| crystal | symmetry | case | theory | remark | result |
|---|---|---|---|---|---|
| AlH3(NMe3) adsorbed on Ir(111), with a quarter layer of O in fcc hollows (2×2) | - | intact molecule, surface coverage 0.98 nm^-2 | r2SCAN+rVV10 | at best metastable, as a reacted form is lower in r2SCAN+rVV10 | d_min(H_ads-Ir_surf) 2.02 angstrom; largest change in C–H bond distance upon adsorption 0.048 angstrom; largest change in Al–N bond distance upon adsorption 0.035 angstrom; largest change in C–N bond distance upon adsorption -0.025 angstrom |
| an O vacancy near the interface of amorphous SiO2 on amorphous InGaZnO4 (model 2) | - | 5.2 Å into the amorphous InGaZnO4 from interface 1, at a site bonded to 1 Ga + 1 In + 2 Zn | DFT-HSE06 | one site in one model | net spin magnetic moment in charge state 0 0.00 μ_B; d_min(Ga-Zn) across the vacancy, q = 0 2.42 angstrom |
| Al,Nb co-doped antipolar orthorhombic Pbca HfO₂ with 12.5% Al and 12.5% Nb on the cation sites | - | fully relaxed, single Hf₂₄Al₄Nb₄O₆₄ SQS | r2SCAN+rVV10 | - | cell volume divided by the number of cation sites 31.82 Å^3 |
| the reaction AlHCl2* → AlHCl* + Cl* on W(110) | - | - | rev-vdW-DF2 | - | Al–Cl distance in the transition state, breaking bond 2.65 angstrom; ν‡ (magnitude of the imaginary frequency, fixed slab) 66 cm⁻¹; Q_ads^TS (Bader, net) -0.46 e; ZPE correction to Ea,fwd -0.01 eV |
| adsorbate-free Si(001)-2×1 with one Ga atom on the nearest crystallographically similar top site not bonded to the site | - | reaction SiH3CH3(g) → SiH2CH3* + H* (dissociative adsorption) at the two atoms of one dimer (bare Si and bare Si), 2.36 nm² surface cell | transition-state theory on RPBE//r2SCAN+rVV10 | r2SCAN+rVV10 missed its lab check on barriers | log10 of the reaction rate per free site in s⁻¹ from the gas at 1 Torr and 400 °C -1.2; log10 of the reaction rate per free site in s⁻¹ from the gas at 1 Torr and 600 °C -0.5; log10 of the reaction rate per free site in s⁻¹ from the gas at 1 Torr and 800 °C 0.0; log10 of the reaction rate per free site in s⁻¹ from the gas at 1 Torr and 1000 °C 0.4 |
| gaseous benzotriazole⁺ | - | doublet, cation of: benzotriazole | ωB97X-D3(BJ) | - | highest Hirshfeld (stockholder) charge on any N without a bound H 0.02 e; minimum Hirshfeld spin population on a single CH group -0.05; highest Hirshfeld spin density on any one CH group 0.34; lowest Hirshfeld spin population on one C atom that bears no H 0.06; highest Hirshfeld spin population on one C atom that bears no H 0.11; Hirshfeld spin population of the NH fragment 0.17 |
| adsorbate-free Mo(110) | - | Cl atom (in Cl2Ti; bonded to Ti, and to Mo of the surface) of the adsorbed product of the step TiCl3* → TiCl2* + Cl* (earlier: TiCl4 dissociates at its bond to Cl), θ = 0.89 nm⁻² | RPBE ΔSCF on r2SCAN+rVV10 geometries | its lab check passed, but had no case like this; the product may have lower forms | binding energy Eb of the chlorine 2p3/2 level with respect to the Fermi energy after calibration to one experimental line 198.99 eV |
| reaction Al(C2H5)2(MeCp)* → Al(C2H5)(MeCp)* + C2H5* on Al/Sc-terminated Al3Sc(111) | - | - | harmonic transition-state theory on rev-vdW-DF2 | this method missed its lab check on barriers | log10 of the forward rate constant in s⁻¹ at 200 °C 7.0; log10 of the forward rate constant in s⁻¹ at 300 °C 7.9; log10 of the forward rate constant in s⁻¹ at 400 °C 8.6; common logarithm of the rate constant of the back reaction in s⁻¹ per site, at 300 °C and unit coverages 6.9; log10 of the reaction probability per gas-surface collision at 300 °C 0.0 |
| Cu(hfac)2 adsorbed on Al-terminated θ-CuAl2(001) precovered with 15.9 Al per nm² | - | 1.83 nm² cell, hfac: hexafluoroacetylacetonate | optB88-vdW//rev-vdW-DF2 | the same calculation in rev-vdW-DF2 missed its lab check on clean surfaces; it may split as it lands; it binds differently on the clean surface | adsorption energy difference from the bare surface (positive if weaker) 1.59 eV |
| PdBi | No. 36 | relaxed using the r2SCAN functional, b the shortest axis and c the longest | LAK + Boltzmann transport with a constant relaxation time | the same calculation in r2SCAN missed its lab check on Hall coefficients for a constant mean free path | 295 K ordinary Hall coeff. (low field, B along a, − for electrons, + for holes) 0.865 ×10⁻¹⁰ m³/C; ordinary RH at 295 K (H ∥ b, low-field limit, negative if electron-like) 1.52 ×10⁻¹⁰ m³/C; low-field ordinary Hall coefficient RH at 295 K for B ∥ c 2.78 ×10⁻¹⁰ m³/C; direction-averaged initial slope dρ_H/dB of the ordinary Hall resistivity at 295 K (negative if electron-like) 1.72 ×10⁻¹⁰ m³/C |
| single gas-phase pair of neutral He and Lu atoms | - | lowest electronic state identified | scalar-relativistic r2SCAN | - | highest occupied orbital eigenvalue εH at 1.4 Å -3.09 eV; highest occupied orbital eigenvalue εH at 1.5 Å -3.04 eV; highest occupied orbital eigenvalue εH at 1.6 Å -3.00 eV; highest occupied orbital eigenvalue εH at 1.8 Å -2.91 eV; highest occupied orbital eigenvalue εH at 2 Å -2.83 eV; highest occupied orbital eigenvalue εH at 2.2 Å -2.75 eV |
| gas-phase DEA reaction COF₂ + e⁻ → FCO + F⁻ | - | - | r2SCAN-D4//ωB97X-D3(BJ) | not checked against measurements | thermodynamic threshold energy at 0 K 1.86 eV |